We ran DFT (PBE) on CdCu2S2 (cadmium copper sulfide) (I4/mmm) and found that its DOS within ~0.2 eV of E_F is 0.378 states/eV per atom.

We ran HSE06@PBE on alpha-Ga2O3 (R-3c) (at 12 GPa) and found that its calculated energy gap is 5.0 eV. Measurements on Ga2O3 (α, corundum, R-3c) at ambient pressure find a band gap of 5.1 eV.

We ran DFT (PBE) on ordered Sc0.5Al0.5N (P4/mmm) (+3.6% uniaxial deformation along [110], cell otherwise fixed) and found that its conduction-band effective mass is 0.27 m0.

We ran DFT (r2SCAN) on NbWMo intermetallic (I4mm) and found that its DOS within ~0.2 eV of E_F is 0.395 states/eV per atom and its mean Fermi velocity ⟨v_F⟩ is 8.179 10⁵ m/s.